Calculated properties

amorphous SiO2 with 4.1 OH per nm², etch step (*O)2Si(OH)2 + HCl(g) → (*O)SiCl(OH)2 + *OH (HCl breaking the Si-O back bond), at a site where one Si atom starts bonded to O at 1.60, O at 1.63, O at 1.64, O at 1.64 Å, 1.45 nm² cell by ωB97M-V//r2SCAN+rVV10 (remark: r2SCAN+rVV10 missed its lab check on barriers; one patch of a glass that a learned potential made; one site of one small amorphous model; the surface is metastable, as it has a lower form) → activation energy Ea, referenced to the adsorbed state 1.45 eV, transition state energy with respect to the separated reactants 1.13 eV, reverse activation energy 1.08 eV, overall barrier height, max(Ej − Ei) for state j after state i 1.45 eV